Calculated properties

crystal	case	functional	remark	areal density of contacts between oxygen in the film and iridium in the electrode [per nm²]	shortest O(film)–Ir(electrode) distance [Å]	average O(film)–Ir(electrode) contact distance [Å]	areal density of contacts between hafnium in the film and oxygen in the electrode [per nm²]	shortest Hf(film)–O(electrode) distance [Å]	average Hf(film)–O(electrode) contact distance [Å]
ferroelectric Pca2_1 Hf0.5Zr0.5O2(001) film sandwiched between O-terminated IrO2(100) electrodes under short-circuit conditions	8 cation planes thick, ordered alloy, rutile IrO2 strained to fit the film, abrupt single-domain model, polarization counted from cubic fluorite, with 1 O added for each outermost cation at its top interface, polarized toward the top interface, at the interface that the polarization points away from	r2SCAN+rVV10	not checked against measurements	7.6	1.84	1.91	6.3	2.23	2.49